Relaxed structures from a DFT study of Cl at the coincidence interface of Mo(110) with two sheets of graphene

They can include metastable forms and reference structures, such as a clean host or a free molecule. Learned potentials proposed many of the starting structures, and made any amorphous part.

A slab (C88ClMo96), relaxed in r2SCAN+rVV10 with the first 60 atoms held:
185
Lattice="1.8149 10.2666 0 -9.9819 5.1333 0 0 0 30.06" pbc="T T F"
C -5.473 10.73 9.573
C -4.086 11.024 9.614
C -4.894 8.398 9.722
C -5.863 9.403 9.737
C -6.438 11.729 9.739
C -3.52 8.694 9.757
C -3.122 10.023 9.778
C -3.699 12.345 9.825
C -6.036 13.057 9.795
C -4.665 13.352 9.801
C -5.284 7.086 10
C -2.564 7.698 10.038
C -6.088 4.4 10.061
C -4.325 6.07 10.112
C -2.96 6.374 10.145
C -7.204 9.109 10.107
C -1.772 10.313 10.148
C -7.791 11.437 10.077
C -6.99 14.052 10.092
C -4.173 2.376 10.19
C -4.732 4.732 10.185
C -8.411 5.111 10.191
C -7.046 5.419 10.156
C -6.639 6.76 10.165
C 1.209 7.289 10.248
C -1.184 7.99 10.241
C -8.188 10.099 10.226
C -3.769 3.719 10.337
C -2.386 4.034 10.342
C 0.403 4.657 10.347
C -1.989 5.363 10.343
C -0.193 6.996 10.321
C -8.987 7.451 10.337
C -7.604 7.77 10.289
C -0.783 9.33 10.274
C -1.373 11.651 10.318
C -8.371 13.76 10.276
C -1.795 1.696 10.385
C 0.005 3.324 10.447
C -0.593 5.658 10.414
C -9.383 6.122 10.379
C 0.618 9.624 10.358
C -0.797 0.695 10.466
C -1.396 3.029 10.454
Mo -7.962 4.524 12.526
Mo -5.227 4.489 12.514
Mo -3.43 7.044 12.519
Mo -6.158 7.075 12.505
Mo -7.042 9.609 12.515
Mo -7.939 12.18 12.54
Mo -2.529 12.222 12.537
Mo -1.604 1.899 12.626
Mo -2.489 4.467 12.597
Mo 0.206 4.518 12.61
Mo -8.897 7.095 12.6
Mo -0.707 7.073 12.592
Mo -4.327 9.641 12.594
Mo -1.64 9.649 12.56
Mo 1.114 9.608 12.603
Mo -5.235 12.199 12.588
Cl -5.82 5.797 3.935
C -4.472 9.849 6.481
C -3.096 10.16 6.527
C -5.451 10.859 6.473
C -5.048 12.19 6.537
C -4.874 8.521 6.59
C -2.119 9.153 6.599
C -6.825 10.549 6.554
C -2.695 11.489 6.627
C -7.802 11.558 6.609
C -3.675 12.496 6.638
C -7.399 12.888 6.629
C -6.025 13.196 6.633
C 0.808 6.118 6.725
C -0.171 7.124 6.721
C -3.896 7.517 6.694
C -2.523 7.823 6.664
C -6.245 8.217 6.71
C 0.231 8.454 6.703
C -7.224 9.223 6.689
C -0.748 9.46 6.694
C -8.377 13.893 6.727
C -5.093 3.552 6.809
C -7.44 4.252 6.79
C -1.545 6.82 6.767
C -0.348 10.786 6.807
C -1.329 11.792 6.801
C -0.79 0.823 6.917
C -2.744 2.852 6.933
C -3.723 3.859 6.917
C -6.07 4.557 6.852
C 0.409 4.793 6.853
C -3.32 5.19 6.923
C -8.417 5.256 6.883
C -1.946 5.495 6.899
C -5.668 5.888 6.879
C -4.296 6.196 6.851
C -8.014 6.586 6.934
C -6.644 6.896 6.865
C -8.592 8.921 6.853
C -7.975 15.218 6.851
C -0.387 2.152 6.994
C -1.368 3.159 7
C -0.965 4.489 6.953
C -8.993 7.593 6.96
Mo -6.164 3.215 14.708
Mo -3.447 3.211 14.74
Mo -7.05 5.778 14.701
Mo -4.333 5.789 14.698
Mo -2.513 8.337 14.733
Mo 0.204 8.344 14.741
Mo -7.935 8.356 14.732
Mo -5.223 8.352 14.702
Mo -8.848 10.924 14.735
Mo -6.142 10.928 14.715
Mo -3.435 10.903 14.725
Mo -0.723 10.903 14.748
Mo -7.059 13.487 14.735
Mo -0.7 3.216 14.78
Mo -9.772 5.779 14.768
Mo -1.61 5.783 14.761
Mo -1.616 1.932 16.972
Mo -7.955 4.495 16.957
Mo -5.245 4.502 16.955
Mo -2.526 4.503 16.963
Mo 0.214 4.498 16.97
Mo -8.859 7.061 16.963
Mo -6.141 7.063 16.954
Mo -3.431 7.068 16.956
Mo -0.698 7.061 16.969
Mo -7.047 9.631 16.96
Mo -4.335 9.632 16.953
Mo -1.614 9.628 16.967
Mo 1.109 9.633 16.971
Mo -7.957 12.2 16.964
Mo -5.238 12.198 16.955
Mo -2.525 12.2 16.964
Mo -6.149 3.218 19.192
Mo -3.429 3.216 19.193
Mo -0.702 3.215 19.19
Mo -9.775 5.781 19.191
Mo -7.053 5.782 19.192
Mo -4.333 5.782 19.191
Mo -1.611 5.781 19.19
Mo -7.957 8.348 19.193
Mo -5.238 8.347 19.191
Mo -2.519 8.349 19.189
Mo 0.205 8.348 19.197
Mo -8.866 10.914 19.197
Mo -6.144 10.914 19.19
Mo -3.428 10.916 19.191
Mo -0.706 10.916 19.198
Mo -7.052 13.481 19.19
Mo -1.61 1.931 21.426
Mo -7.961 4.5 21.426
Mo -5.24 4.498 21.426
Mo -2.517 4.497 21.426
Mo 0.205 4.499 21.426
Mo -8.869 7.066 21.427
Mo -6.146 7.065 21.425
Mo -3.425 7.063 21.426
Mo -0.703 7.066 21.428
Mo -7.053 9.63 21.426
Mo -4.331 9.631 21.425
Mo -1.61 9.633 21.427
Mo 1.114 9.631 21.428
Mo -7.961 12.197 21.427
Mo -5.24 12.199 21.425
Mo -2.519 12.2 21.426
Mo -6.148 3.216 23.556
Mo -3.425 3.216 23.554
Mo -0.702 3.215 23.555
Mo -9.777 5.782 23.555
Mo -7.055 5.78 23.556
Mo -4.331 5.783 23.555
Mo -1.61 5.782 23.554
Mo -7.961 8.347 23.554
Mo -5.238 8.348 23.556
Mo -2.519 8.35 23.555
Mo 0.205 8.348 23.555
Mo -8.868 10.914 23.554
Mo -6.145 10.914 23.555
Mo -3.426 10.916 23.555
Mo -0.703 10.916 23.554
Mo -7.053 13.481 23.556

A slab (C88ClMo96), relaxed in r2SCAN+rVV10 with the first 60 atoms held:
185
Lattice="1.8149 10.2666 0 -9.9819 5.1333 0 0 0 30.06" pbc="T T F"
C -5.473 10.73 9.573
C -4.086 11.024 9.614
C -4.894 8.398 9.722
C -5.863 9.403 9.737
C -6.438 11.729 9.739
C -3.52 8.694 9.757
C -3.122 10.023 9.778
C -3.699 12.345 9.825
C -6.036 13.057 9.795
C -4.665 13.352 9.801
C -5.284 7.086 10
C -2.564 7.698 10.038
C -6.088 4.4 10.061
C -4.325 6.07 10.112
C -2.96 6.374 10.145
C -7.204 9.109 10.107
C -1.772 10.313 10.148
C -7.791 11.437 10.077
C -6.99 14.052 10.092
C -4.173 2.376 10.19
C -4.732 4.732 10.185
C -8.411 5.111 10.191
C -7.046 5.419 10.156
C -6.639 6.76 10.165
C 1.209 7.289 10.248
C -1.184 7.99 10.241
C -8.188 10.099 10.226
C -3.769 3.719 10.337
C -2.386 4.034 10.342
C 0.403 4.657 10.347
C -1.989 5.363 10.343
C -0.193 6.996 10.321
C -8.987 7.451 10.337
C -7.604 7.77 10.289
C -0.783 9.33 10.274
C -1.373 11.651 10.318
C -8.371 13.76 10.276
C -1.795 1.696 10.385
C 0.005 3.324 10.447
C -0.593 5.658 10.414
C -9.383 6.122 10.379
C 0.618 9.624 10.358
C -0.797 0.695 10.466
C -1.396 3.029 10.454
Mo -7.962 4.524 12.526
Mo -5.227 4.489 12.514
Mo -3.43 7.044 12.519
Mo -6.158 7.075 12.505
Mo -7.042 9.609 12.515
Mo -7.939 12.18 12.54
Mo -2.529 12.222 12.537
Mo -1.604 1.899 12.626
Mo -2.489 4.467 12.597
Mo 0.206 4.518 12.61
Mo -8.897 7.095 12.6
Mo -0.707 7.073 12.592
Mo -4.327 9.641 12.594
Mo -1.64 9.649 12.56
Mo 1.114 9.608 12.603
Mo -5.235 12.199 12.588
Cl -0.95 2.758 4.084
C -4.36 9.731 6.492
C -5.343 10.738 6.477
C -4.938 12.069 6.535
C -4.764 8.402 6.583
C -2.008 9.033 6.626
C -2.985 10.04 6.554
C -6.719 10.429 6.554
C -7.696 11.436 6.611
C -3.564 12.373 6.647
C -7.293 12.767 6.623
C -5.918 13.073 6.616
C 0.916 5.994 6.742
C -0.062 7.003 6.738
C -3.785 7.398 6.683
C -2.411 7.703 6.675
C -6.138 8.099 6.688
C 0.34 8.333 6.722
C -7.12 9.103 6.688
C -0.637 9.342 6.727
C -2.582 11.368 6.662
C -8.269 13.773 6.734
C -4.981 3.43 6.801
C -7.333 4.132 6.755
C -5.96 4.437 6.807
C -5.559 5.766 6.834
C -4.185 6.073 6.82
C -1.435 6.697 6.785
C -6.537 6.774 6.824
C -3.612 3.736 6.94
C 0.516 4.671 6.889
C -8.309 5.136 6.867
C -3.209 5.067 6.926
C -1.834 5.372 6.927
C -7.908 6.466 6.92
C -8.485 8.799 6.876
C -0.237 10.667 6.859
C -1.218 11.672 6.858
C -7.869 15.099 6.866
C -0.68 0.703 6.969
C -2.634 2.73 6.999
C -0.855 4.368 7.01
C -8.886 7.473 6.99
C -0.278 2.031 7.059
C -1.259 3.038 7.073
Mo -6.164 3.215 14.708
Mo -3.447 3.212 14.74
Mo -7.05 5.778 14.701
Mo -4.333 5.789 14.698
Mo -2.513 8.337 14.733
Mo 0.204 8.344 14.741
Mo -7.935 8.355 14.732
Mo -5.224 8.352 14.702
Mo -8.848 10.924 14.735
Mo -6.142 10.928 14.715
Mo -3.435 10.903 14.725
Mo -0.723 10.903 14.748
Mo -7.059 13.487 14.735
Mo -0.7 3.216 14.78
Mo -9.772 5.779 14.768
Mo -1.61 5.783 14.761
Mo -1.616 1.932 16.972
Mo -7.956 4.494 16.957
Mo -5.245 4.502 16.956
Mo -2.526 4.503 16.963
Mo 0.214 4.498 16.97
Mo -8.859 7.061 16.963
Mo -6.141 7.063 16.954
Mo -3.431 7.068 16.956
Mo -0.698 7.061 16.969
Mo -7.048 9.631 16.96
Mo -4.335 9.632 16.953
Mo -1.614 9.628 16.967
Mo 1.109 9.633 16.971
Mo -7.957 12.2 16.964
Mo -5.238 12.197 16.955
Mo -2.525 12.2 16.964
Mo -6.149 3.218 19.192
Mo -3.429 3.216 19.193
Mo -0.702 3.215 19.19
Mo -9.775 5.781 19.191
Mo -7.053 5.782 19.192
Mo -4.333 5.782 19.191
Mo -1.611 5.781 19.19
Mo -7.957 8.348 19.193
Mo -5.238 8.346 19.191
Mo -2.519 8.349 19.189
Mo 0.205 8.348 19.197
Mo -8.866 10.914 19.197
Mo -6.144 10.914 19.19
Mo -3.428 10.916 19.191
Mo -0.706 10.915 19.198
Mo -7.052 13.481 19.19
Mo -1.61 1.931 21.426
Mo -7.961 4.5 21.426
Mo -5.24 4.498 21.426
Mo -2.517 4.497 21.427
Mo 0.205 4.499 21.426
Mo -8.869 7.066 21.427
Mo -6.146 7.065 21.425
Mo -3.425 7.063 21.426
Mo -0.703 7.066 21.428
Mo -7.053 9.629 21.426
Mo -4.331 9.631 21.425
Mo -1.61 9.633 21.427
Mo 1.113 9.631 21.428
Mo -7.961 12.197 21.427
Mo -5.24 12.199 21.425
Mo -2.519 12.2 21.426
Mo -6.148 3.216 23.556
Mo -3.425 3.216 23.554
Mo -0.702 3.215 23.555
Mo -9.777 5.782 23.555
Mo -7.055 5.78 23.556
Mo -4.331 5.783 23.556
Mo -1.61 5.781 23.555
Mo -7.961 8.347 23.554
Mo -5.239 8.348 23.556
Mo -2.519 8.349 23.556
Mo 0.205 8.348 23.555
Mo -8.868 10.914 23.554
Mo -6.145 10.914 23.555
Mo -3.426 10.915 23.555
Mo -0.703 10.916 23.554
Mo -7.053 13.48 23.556

A slab (C88ClMo96), relaxed in r2SCAN+rVV10 with the first 60 atoms held:
185
Lattice="1.8149 10.2666 0 -9.9819 5.1333 0 0 0 30.06" pbc="T T F"
C -5.473 10.73 9.573
C -4.086 11.024 9.614
C -4.894 8.398 9.722
C -5.863 9.403 9.737
C -6.438 11.729 9.739
C -3.52 8.694 9.757
C -3.122 10.023 9.778
C -3.699 12.345 9.825
C -6.036 13.057 9.795
C -4.665 13.352 9.801
C -5.284 7.086 10
C -2.564 7.698 10.038
C -6.088 4.4 10.061
C -4.325 6.07 10.112
C -2.96 6.374 10.145
C -7.204 9.109 10.107
C -1.772 10.313 10.148
C -7.791 11.437 10.077
C -6.99 14.052 10.092
C -4.173 2.376 10.19
C -4.732 4.732 10.185
C -8.411 5.111 10.191
C -7.046 5.419 10.156
C -6.639 6.76 10.165
C 1.209 7.289 10.248
C -1.184 7.99 10.241
C -8.188 10.099 10.226
C -3.769 3.719 10.337
C -2.386 4.034 10.342
C 0.403 4.657 10.347
C -1.989 5.363 10.343
C -0.193 6.996 10.321
C -8.987 7.451 10.337
C -7.604 7.77 10.289
C -0.783 9.33 10.274
C -1.373 11.651 10.318
C -8.371 13.76 10.276
C -1.795 1.696 10.385
C 0.005 3.324 10.447
C -0.593 5.658 10.414
C -9.383 6.122 10.379
C 0.618 9.624 10.358
C -0.797 0.695 10.466
C -1.396 3.029 10.454
Mo -7.962 4.524 12.526
Mo -5.227 4.489 12.514
Mo -3.43 7.044 12.519
Mo -6.158 7.075 12.505
Mo -7.042 9.609 12.515
Mo -7.939 12.18 12.54
Mo -2.529 12.222 12.537
Mo -1.604 1.899 12.626
Mo -2.489 4.467 12.597
Mo 0.206 4.518 12.61
Mo -8.897 7.095 12.6
Mo -0.707 7.073 12.592
Mo -4.327 9.641 12.594
Mo -1.64 9.649 12.56
Mo 1.114 9.608 12.603
Mo -5.235 12.199 12.588
Cl -5.739 10.48 3.726
C -4.394 9.586 6.546
C -5.375 10.592 6.513
C -4.796 8.261 6.634
C -3.022 9.893 6.583
C -6.749 10.285 6.621
C -2.619 11.222 6.646
C -4.971 11.922 6.558
C -3.6 12.227 6.633
C -5.95 12.926 6.626
C -7.365 3.985 6.733
C -3.818 7.255 6.719
C -2.445 7.559 6.717
C -6.168 7.955 6.721
C 0.308 8.186 6.749
C -2.043 8.888 6.66
C -7.147 8.962 6.736
C -0.671 9.193 6.736
C -7.725 11.29 6.673
C -7.324 12.62 6.654
C -8.3 13.625 6.742
C -5.015 3.285 6.762
C -5.993 4.292 6.776
C -8.341 4.991 6.83
C -5.591 5.621 6.819
C -4.219 5.929 6.822
C 0.887 5.853 6.789
C -6.568 6.63 6.817
C -1.467 6.554 6.816
C -0.093 6.858 6.782
C -0.271 10.52 6.818
C -1.253 11.526 6.802
C -7.9 14.952 6.829
C -0.713 0.557 6.902
C -2.666 2.586 6.916
C -3.645 3.592 6.882
C 0.486 4.527 6.894
C -3.242 4.922 6.9
C -1.868 5.228 6.916
C -7.94 6.32 6.883
C -8.918 7.327 6.941
C -8.515 8.656 6.878
C -0.31 1.886 6.976
C -1.292 2.892 6.991
C -0.888 4.222 6.968
Mo -6.164 3.215 14.708
Mo -3.447 3.212 14.74
Mo -7.05 5.778 14.701
Mo -4.333 5.789 14.698
Mo -2.513 8.337 14.733
Mo 0.204 8.344 14.741
Mo -7.935 8.355 14.732
Mo -5.224 8.352 14.702
Mo -8.848 10.924 14.735
Mo -6.142 10.928 14.715
Mo -3.435 10.903 14.725
Mo -0.723 10.903 14.748
Mo -7.059 13.487 14.735
Mo -0.7 3.216 14.78
Mo -9.772 5.779 14.768
Mo -1.61 5.783 14.761
Mo -1.616 1.932 16.972
Mo -7.955 4.495 16.957
Mo -5.245 4.502 16.955
Mo -2.526 4.503 16.963
Mo 0.214 4.498 16.969
Mo -8.859 7.061 16.963
Mo -6.141 7.063 16.954
Mo -3.431 7.068 16.955
Mo -0.698 7.061 16.969
Mo -7.048 9.631 16.96
Mo -4.335 9.632 16.953
Mo -1.614 9.628 16.967
Mo 1.109 9.633 16.971
Mo -7.957 12.2 16.964
Mo -5.238 12.198 16.955
Mo -2.525 12.2 16.964
Mo -6.149 3.218 19.192
Mo -3.429 3.216 19.193
Mo -0.702 3.215 19.19
Mo -9.775 5.781 19.191
Mo -7.053 5.782 19.192
Mo -4.333 5.782 19.191
Mo -1.611 5.781 19.19
Mo -7.957 8.348 19.193
Mo -5.238 8.347 19.191
Mo -2.519 8.349 19.189
Mo 0.205 8.348 19.196
Mo -8.866 10.914 19.197
Mo -6.144 10.914 19.19
Mo -3.428 10.916 19.191
Mo -0.706 10.915 19.198
Mo -7.052 13.481 19.19
Mo -1.61 1.931 21.426
Mo -7.961 4.5 21.426
Mo -5.24 4.498 21.426
Mo -2.517 4.497 21.426
Mo 0.205 4.499 21.426
Mo -8.869 7.066 21.427
Mo -6.146 7.065 21.425
Mo -3.425 7.063 21.425
Mo -0.703 7.066 21.427
Mo -7.053 9.63 21.426
Mo -4.331 9.631 21.425
Mo -1.61 9.633 21.427
Mo 1.114 9.631 21.428
Mo -7.961 12.197 21.427
Mo -5.24 12.199 21.425
Mo -2.519 12.2 21.426
Mo -6.148 3.216 23.556
Mo -3.425 3.216 23.554
Mo -0.702 3.215 23.555
Mo -9.777 5.782 23.555
Mo -7.055 5.78 23.555
Mo -4.331 5.783 23.555
Mo -1.61 5.782 23.554
Mo -7.961 8.347 23.554
Mo -5.238 8.348 23.556
Mo -2.519 8.35 23.555
Mo 0.205 8.348 23.555
Mo -8.868 10.914 23.554
Mo -6.145 10.914 23.555
Mo -3.426 10.916 23.555
Mo -0.703 10.916 23.554
Mo -7.053 13.481 23.556

A slab (C88ClMo96), relaxed in r2SCAN+rVV10 with the first 60 atoms held:
185
Lattice="1.8149 10.2666 0 -9.9819 5.1333 0 0 0 30.06" pbc="T T F"
C -5.473 10.73 9.573
C -4.086 11.024 9.614
C -4.894 8.398 9.722
C -5.863 9.403 9.737
C -6.438 11.729 9.739
C -3.52 8.694 9.757
C -3.122 10.023 9.778
C -3.699 12.345 9.825
C -6.036 13.057 9.795
C -4.665 13.352 9.801
C -5.284 7.086 10
C -2.564 7.698 10.038
C -6.088 4.4 10.061
C -4.325 6.07 10.112
C -2.96 6.374 10.145
C -7.204 9.109 10.107
C -1.772 10.313 10.148
C -7.791 11.437 10.077
C -6.99 14.052 10.092
C -4.173 2.376 10.19
C -4.732 4.732 10.185
C -8.411 5.111 10.191
C -7.046 5.419 10.156
C -6.639 6.76 10.165
C 1.209 7.289 10.248
C -1.184 7.99 10.241
C -8.188 10.099 10.226
C -3.769 3.719 10.337
C -2.386 4.034 10.342
C 0.403 4.657 10.347
C -1.989 5.363 10.343
C -0.193 6.996 10.321
C -8.987 7.451 10.337
C -7.604 7.77 10.289
C -0.783 9.33 10.274
C -1.373 11.651 10.318
C -8.371 13.76 10.276
C -1.795 1.696 10.385
C 0.005 3.324 10.447
C -0.593 5.658 10.414
C -9.383 6.122 10.379
C 0.618 9.624 10.358
C -0.797 0.695 10.466
C -1.396 3.029 10.454
Mo -7.962 4.524 12.526
Mo -5.227 4.489 12.514
Mo -3.43 7.044 12.519
Mo -6.158 7.075 12.505
Mo -7.042 9.609 12.515
Mo -7.939 12.18 12.54
Mo -2.529 12.222 12.537
Mo -1.604 1.899 12.626
Mo -2.489 4.467 12.597
Mo 0.206 4.518 12.61
Mo -8.897 7.095 12.6
Mo -0.707 7.073 12.592
Mo -4.327 9.641 12.594
Mo -1.64 9.649 12.56
Mo 1.114 9.608 12.603
Mo -5.235 12.199 12.588
Cl -0.643 2.477 4.083
C -4.368 9.713 6.494
C -5.35 10.72 6.478
C -4.945 12.051 6.534
C -4.772 8.384 6.587
C -2.015 9.015 6.629
C -2.992 10.022 6.555
C -6.726 10.411 6.557
C -7.704 11.418 6.613
C -3.572 12.355 6.643
C -7.301 12.749 6.625
C -5.926 13.056 6.616
C 0.908 5.976 6.742
C -0.069 6.985 6.739
C -3.792 7.38 6.685
C -2.418 7.685 6.677
C -6.145 8.081 6.694
C 0.333 8.315 6.725
C -7.127 9.085 6.694
C -0.644 9.324 6.732
C -2.59 11.35 6.659
C -8.276 13.756 6.739
C -4.988 3.412 6.795
C -7.341 4.114 6.756
C -5.967 4.419 6.805
C -5.566 5.749 6.835
C -4.192 6.056 6.82
C -1.442 6.679 6.784
C -6.544 6.757 6.829
C -3.619 3.718 6.932
C 0.509 4.653 6.887
C -3.217 5.049 6.921
C -8.317 5.119 6.872
C -1.842 5.354 6.922
C -7.916 6.449 6.928
C -8.492 8.781 6.881
C -0.244 10.648 6.863
C -1.225 11.654 6.854
C -7.877 15.081 6.872
C -0.687 0.685 6.976
C -2.64 2.712 6.991
C -0.863 4.349 7.005
C -8.892 7.455 6.998
C -0.285 2.013 7.06
C -1.267 3.02 7.071
Mo -6.164 3.215 14.708
Mo -3.447 3.212 14.74
Mo -7.05 5.778 14.701
Mo -4.333 5.789 14.698
Mo -2.513 8.337 14.733
Mo 0.204 8.344 14.741
Mo -7.935 8.355 14.732
Mo -5.224 8.352 14.702
Mo -8.848 10.924 14.735
Mo -6.142 10.928 14.715
Mo -3.435 10.903 14.725
Mo -0.723 10.903 14.748
Mo -7.059 13.487 14.735
Mo -0.7 3.216 14.78
Mo -9.772 5.779 14.768
Mo -1.61 5.783 14.761
Mo -1.616 1.932 16.972
Mo -7.956 4.494 16.957
Mo -5.245 4.502 16.956
Mo -2.526 4.503 16.963
Mo 0.214 4.498 16.97
Mo -8.859 7.061 16.963
Mo -6.141 7.063 16.954
Mo -3.431 7.068 16.956
Mo -0.698 7.061 16.969
Mo -7.048 9.631 16.96
Mo -4.335 9.632 16.953
Mo -1.614 9.629 16.967
Mo 1.109 9.633 16.971
Mo -7.957 12.2 16.964
Mo -5.238 12.198 16.955
Mo -2.525 12.2 16.964
Mo -6.149 3.218 19.192
Mo -3.429 3.216 19.193
Mo -0.702 3.215 19.19
Mo -9.775 5.781 19.191
Mo -7.053 5.782 19.192
Mo -4.333 5.782 19.191
Mo -1.611 5.781 19.19
Mo -7.957 8.348 19.193
Mo -5.238 8.346 19.191
Mo -2.519 8.349 19.189
Mo 0.205 8.348 19.197
Mo -8.866 10.914 19.197
Mo -6.144 10.914 19.19
Mo -3.428 10.916 19.191
Mo -0.706 10.915 19.198
Mo -7.052 13.481 19.19
Mo -1.61 1.931 21.426
Mo -7.961 4.5 21.426
Mo -5.24 4.498 21.426
Mo -2.517 4.497 21.427
Mo 0.205 4.499 21.426
Mo -8.869 7.066 21.427
Mo -6.146 7.065 21.425
Mo -3.425 7.063 21.426
Mo -0.703 7.066 21.428
Mo -7.053 9.63 21.426
Mo -4.331 9.631 21.425
Mo -1.61 9.633 21.427
Mo 1.113 9.631 21.428
Mo -7.961 12.197 21.427
Mo -5.24 12.199 21.425
Mo -2.519 12.2 21.426
Mo -6.148 3.216 23.556
Mo -3.425 3.216 23.554
Mo -0.702 3.215 23.555
Mo -9.777 5.782 23.555
Mo -7.055 5.78 23.556
Mo -4.331 5.783 23.555
Mo -1.61 5.782 23.555
Mo -7.961 8.347 23.554
Mo -5.239 8.348 23.556
Mo -2.519 8.35 23.556
Mo 0.205 8.348 23.555
Mo -8.868 10.914 23.554
Mo -6.145 10.914 23.555
Mo -3.426 10.916 23.555
Mo -0.703 10.916 23.554
Mo -7.053 13.481 23.556

A slab (C88ClMo96), relaxed in r2SCAN+rVV10 with the first 60 atoms held:
185
Lattice="1.8149 10.2666 0 -9.9819 5.1333 0 0 0 30.06" pbc="T T F"
C -5.473 10.73 9.573
C -4.086 11.024 9.614
C -4.894 8.398 9.722
C -5.863 9.403 9.737
C -6.438 11.729 9.739
C -3.52 8.694 9.757
C -3.122 10.023 9.778
C -3.699 12.345 9.825
C -6.036 13.057 9.795
C -4.665 13.352 9.801
C -5.284 7.086 10
C -2.564 7.698 10.038
C -6.088 4.4 10.061
C -4.325 6.07 10.112
C -2.96 6.374 10.145
C -7.204 9.109 10.107
C -1.772 10.313 10.148
C -7.791 11.437 10.077
C -6.99 14.052 10.092
C -4.173 2.376 10.19
C -4.732 4.732 10.185
C -8.411 5.111 10.191
C -7.046 5.419 10.156
C -6.639 6.76 10.165
C 1.209 7.289 10.248
C -1.184 7.99 10.241
C -8.188 10.099 10.226
C -3.769 3.719 10.337
C -2.386 4.034 10.342
C 0.403 4.657 10.347
C -1.989 5.363 10.343
C -0.193 6.996 10.321
C -8.987 7.451 10.337
C -7.604 7.77 10.289
C -0.783 9.33 10.274
C -1.373 11.651 10.318
C -8.371 13.76 10.276
C -1.795 1.696 10.385
C 0.005 3.324 10.447
C -0.593 5.658 10.414
C -9.383 6.122 10.379
C 0.618 9.624 10.358
C -0.797 0.695 10.466
C -1.396 3.029 10.454
Mo -7.962 4.524 12.526
Mo -5.227 4.489 12.514
Mo -3.43 7.044 12.519
Mo -6.158 7.075 12.505
Mo -7.042 9.609 12.515
Mo -7.939 12.18 12.54
Mo -2.529 12.222 12.537
Mo -1.604 1.899 12.626
Mo -2.489 4.467 12.597
Mo 0.206 4.518 12.61
Mo -8.897 7.095 12.6
Mo -0.707 7.073 12.592
Mo -4.327 9.641 12.594
Mo -1.64 9.649 12.56
Mo 1.114 9.608 12.603
Mo -5.235 12.199 12.588
Cl -0.654 2.462 4.081
C -4.273 9.588 6.503
C -5.255 10.595 6.478
C -4.85 11.926 6.527
C -4.676 8.26 6.598
C -1.92 8.89 6.643
C -2.897 9.897 6.566
C -6.631 10.286 6.555
C -7.609 11.293 6.609
C -3.476 12.231 6.639
C -7.206 12.624 6.613
C -5.83 12.931 6.6
C -7.246 3.99 6.738
C 1.004 5.852 6.746
C 0.026 6.86 6.748
C -3.697 7.256 6.701
C -2.323 7.561 6.695
C -6.05 7.956 6.696
C 0.428 8.19 6.727
C -7.032 8.961 6.693
C -0.549 9.199 6.736
C -2.495 11.226 6.663
C -8.181 13.631 6.728
C -4.893 3.288 6.79
C -5.872 4.295 6.794
C -5.471 5.624 6.831
C -4.097 5.931 6.828
C -6.449 6.632 6.823
C -1.347 6.555 6.801
C -3.524 3.593 6.933
C 0.604 4.529 6.891
C -3.121 4.925 6.929
C -8.222 4.994 6.853
C -1.746 5.23 6.935
C -7.821 6.324 6.914
C -8.397 8.656 6.878
C -0.149 10.524 6.86
C -1.13 11.53 6.854
C -7.781 14.956 6.856
C -0.592 0.56 6.964
C -2.545 2.588 6.991
C -0.767 4.225 7.011
C -8.797 7.33 6.988
C -0.189 1.888 7.052
C -1.171 2.895 7.069
Mo -6.163 3.215 14.708
Mo -3.447 3.212 14.74
Mo -7.05 5.778 14.701
Mo -4.333 5.789 14.698
Mo -2.513 8.337 14.733
Mo 0.204 8.344 14.741
Mo -7.935 8.355 14.732
Mo -5.224 8.352 14.702
Mo -8.848 10.924 14.735
Mo -6.142 10.928 14.715
Mo -3.435 10.903 14.725
Mo -0.723 10.903 14.748
Mo -7.059 13.487 14.735
Mo -0.7 3.216 14.78
Mo -9.772 5.779 14.768
Mo -1.61 5.783 14.761
Mo -1.616 1.932 16.972
Mo -7.955 4.494 16.957
Mo -5.245 4.502 16.955
Mo -2.526 4.503 16.963
Mo 0.214 4.498 16.97
Mo -8.859 7.061 16.963
Mo -6.141 7.063 16.954
Mo -3.431 7.068 16.955
Mo -0.698 7.061 16.969
Mo -7.048 9.631 16.96
Mo -4.335 9.632 16.953
Mo -1.614 9.628 16.967
Mo 1.109 9.633 16.971
Mo -7.957 12.2 16.964
Mo -5.238 12.198 16.955
Mo -2.525 12.2 16.964
Mo -6.149 3.218 19.192
Mo -3.429 3.216 19.193
Mo -0.702 3.215 19.19
Mo -9.775 5.781 19.191
Mo -7.053 5.782 19.192
Mo -4.333 5.782 19.191
Mo -1.611 5.781 19.19
Mo -7.957 8.348 19.193
Mo -5.238 8.346 19.191
Mo -2.519 8.349 19.189
Mo 0.205 8.348 19.197
Mo -8.866 10.914 19.197
Mo -6.144 10.914 19.19
Mo -3.428 10.916 19.191
Mo -0.706 10.915 19.198
Mo -7.052 13.481 19.19
Mo -1.61 1.931 21.426
Mo -7.961 4.5 21.426
Mo -5.24 4.498 21.426
Mo -2.517 4.497 21.426
Mo 0.205 4.499 21.426
Mo -8.869 7.066 21.427
Mo -6.146 7.065 21.425
Mo -3.425 7.063 21.426
Mo -0.703 7.066 21.428
Mo -7.053 9.63 21.426
Mo -4.331 9.631 21.425
Mo -1.61 9.633 21.427
Mo 1.114 9.631 21.428
Mo -7.961 12.197 21.427
Mo -5.24 12.199 21.425
Mo -2.519 12.2 21.426
Mo -6.148 3.216 23.556
Mo -3.425 3.216 23.554
Mo -0.702 3.215 23.555
Mo -9.777 5.782 23.555
Mo -7.055 5.78 23.556
Mo -4.331 5.783 23.555
Mo -1.61 5.782 23.554
Mo -7.961 8.347 23.554
Mo -5.239 8.348 23.556
Mo -2.519 8.35 23.556
Mo 0.205 8.348 23.555
Mo -8.868 10.914 23.554
Mo -6.145 10.914 23.555
Mo -3.426 10.916 23.555
Mo -0.703 10.916 23.554
Mo -7.053 13.481 23.556
